L12 TaCo3 (Pm-3m), +2.4% biaxial strain in the (111) plane, other dimensions held by DFT-r2SCAN (remark: without LO-TO splitting) → top zone-centre optical mode 260 cm⁻¹
CdPbSe8Zn6 (No. 111) by DFT-PBEsol → ΔHf -0.6 eV atom⁻¹
MoNbW10 (No. 2) by DFT-HSE06 → electronic density of states near the Fermi level (within about 0.4 eV) 0.324 states/eV per atom
Br6LaRbSn (No. 149) by DFT-PBEsol → ΔHf -1.7 eV atom⁻¹
AlB2-type B2Cr, +2.25% biaxial strain in (11-20), no Poisson relaxation by DFT-r2SCAN (remark: without LO-TO splitting) → top zone-centre optical mode 872 cm⁻¹
Ge2LaRu2 (No. 139), with the lattice vectors of LaCo2Ge2 by WC → electronic density of states near the Fermi level (within about 0.2 eV) 0.591 states/eV per atom
AgBiO2 (No. 166) by DFT-r2SCAN → calculated energy gap 1.2 eV
BeO (No. 176), external pressure of 4.5 GPa by DFT-HSE06 → calculated minimum direct energy gap 8.475 eV [experiment: BeO (P63mc) at ambient pressure: band gap = 10.5 eV]